Formula & Space group & Case & Theory & Remark & Result \\
\hline
adsorbate-free Mo(110) & - & N atom (bonded to 2 H and N, and to Mo of the surface; one of 2 alike) of intact adsorbed N2H4, coverage 0.89 per nm² & PBEsol ΔSCF on r2SCAN+rVV10 geometries & - & core-level N 1s binding energy (from the Fermi level, calibrated to one measured line) 401.13 eV \\
bare Ru(0001) & - & reaction C3H7ClSi* → C3H7* + ClSi* at a full inhibitor layer of trichloro(propyl)silane (bound by Si(nPr)Cl3 → SiC3H7Cl* + 2 Cl*; 1.3 per nm²), 1.57 nm² cell & transition-state theory on rev-vdW-DF2//r2SCAN+rVV10 & r2SCAN+rVV10 missed its lab check on layers' densities and losses; a higher saddle may lie on the way; an unconfirmed saddle; the products may lie far above their lowest places; with estimated vibrations & log10 of the reverse rate constant in s⁻¹ (250 °C) 8.7 \\
Si dangling bond with two Si back bonds and one O back bond near the Si(001)/HfO$_2$ interface after H addition & - & 0.6 Å into the Si from interface 2, the lower (001) face of Si against HfO2 & HISS & one site in one model; shallow levels aren't counted; a lower structure may be missing & stable charge across the gap of Si 0.00 e \\
La interstitial in a-Ga$_2$O$_3$ & - & charge +3, mean over cells & DD-PBE0 on r2SCAN geometries & not checked against measurements; a learned potential made the glass & barrier to migrate 10 Å from its lowest site 4.57 eV \\
the reaction cyclo[C(CH2CH3)(SiI3)CHCHCHCH]* → (EtCp)* + SiI3* on Ru/Si-terminated CsCl-type RuSi(110) & - & - & optB88-vdW//rev-vdW-DF2 & not checked against measurements & reaction energy (each species adsorbed separately) -1.73 eV \\
wurtzite-structure AlN with 33.3% of its cation sites occupied by Gd & - & stress-free, one quasi-random Al32Gd16N48 cell & r2SCAN+rVV10 & - & mean Bader charge of Al 2.48 e; mean Bader charge of Gd 1.85 e; mean Bader charge of N -2.27 e \\
SiO2 & P3121 & α-quartz structure, in shear on (10-11) along [-12-10], other stresses relaxed & r²SCAN & the indices depend on the axes' setting, which may be turned 180° about c from the usual one & strain normal to the plane (at 21% shear strain) -1.7 %; strain normal to the plane (at 24.5% shear strain) -1.8 %; strain normal to the plane (at 28% shear strain) -1.7 %; strain normal to the plane (at 31.5% shear strain) -1.5 %; strain normal to the plane (at 33.2% shear strain) -1.2 %; strain normal to the plane (at 35% shear strain) -1.0 % \\
single Ta adatom on a free monolayer of MoS2, with one top S in 16 missing & - & unreacted with the surface & rev-vdW-DF2 & the same calculation in r2SCAN+rVV10 missed its lab check & binding energy against the free atom (positive if bound) 6.21 eV \\
the gas-phase protolysis WF6 + HI → WF5I + HF & - & - & PW6B95-D3(BJ)//ωB97X-D3(BJ) & the same calculation in ωB97M-V missed its lab check on transition metals' reaction enthalpies & reaction enthalpy at 298 K 52.0 kJ/mol \\
interstitial H in amorphous In-Ga oxide (In:Ga = 1:1) & - & 180-atom sample no. 1 & HSE & a learned potential made the glass; the activation energy is too high, to judge by measurements & long-range migration barrier from the deepest site (charge +1) 1.42 eV \\
amorphous In-Ga-Zn oxide (In:Ga:Zn = 4:2:3) & - & O atom (neighbours Ga at 1.87 Å (which has 4 O), In at 2.13 Å (4 O), In at 2.16 Å (5 O); 2.76 Å from the defect) at an O vacancy (charge 0; the missing O was bonded to 1 In, 1 Ga and 2 Zn; nearest metals Ga at 1.7 Å, Zn at 1.9 Å, Zn at 2.0 Å, In at 2.9 Å and Ga at 3.2 Å) & LAK on r2SCAN geometries & such values missed their lab check; a learned potential made the glass; the sign means little, as η is near 1 & quadrupole coupling C_Q of ¹⁷O -4.29 MHz; field-gradient asymmetry η 0.96 \\
low-density amorphous InGaZnO$_4$ (5.24 g/cm³) & - & O atom (neighbours Ga at 1.86 Å (which has 4 O), Ga at 1.87 Å (4 O), In at 2.23 Å (5 O)), defect-free, quenched sample 3 & r2SCAN ΔSCF & not checked against measurements; a learned potential made the glass & core-level O 1s binding-energy shift (relative to its element's mean in the defect-free film) 0.51 eV \\
(0001) surface of AlN, three quarters of its topmost aluminum atoms capped by NH$_2$ and the remainder by NH$_3$, after exchanging 3.0 NH$_2$ per square nanometer for bromine & - & reaction NH2(surface) + 1/2 Br2(g) → Br(surface) + 1/2 N2(g) + H2(g), 1.00 nm² cell & RPBE//r2SCAN+rVV10 & not checked against measurements; a rebuilt layer, which a real surface needn't reach; the polar slab has an unscreened field & mean reaction energy (from zero up to this coverage) -0.64 eV \\
Si3N4 on the polar faces of Al0.25Ga0.75N & - & N atom (bonded to 1 Si at 1.91 Å and 3 Ga at 1.97 to 2.17 Å; 5.1 Å from the defect's centre; 0.6 Å into the Al0.25Ga0.75N from the interface at the N face (000-1) of Al0.25Ga0.75N) at an N vacancy (charge +3; 2.3 Å into the amorphous Si3N4 from the interface at the N face (000-1) of Al0.25Ga0.75N) in a stack & r2SCAN ΔSCF on HSE06 geometries & atoms' shifts narrowly missed their lab check; one small model of the interface; includes a wider rearrangement of the stack & core-level N 1s binding-energy shift (relative to the mean line inside the Al0.25Ga0.75N without the defect) 1.36 eV \\
the gas-phase reaction Rh(acac)(chd) + H2 → RhH(chd) + Hacac & - & acac: acetylacetonato, chd: 1,3-cyclohexadiene & PBE0-D3(BJ) & - & magnitude of the transition state's imaginary frequency 633 cm-1; H-H distance in the transition state (breaking bond) 0.954 Å; Rh-O distance in the transition state (breaking bond) 2.984 Å; O-H distance in the transition state (forming bond) 1.364 Å; Rh-H distance in the transition state (forming bond) 1.695 Å \\
SnS-structured monolayer GeSe & - & at +2% strain along the zigzag axis with the other axis held, relaxed from a polar start & HSE06 on r2SCAN+rVV10 geometries & not checked against measurements & in-plane 2D polarization 469 pC/m; effective charge of a metal atom over its polar displacement 4.4 e \\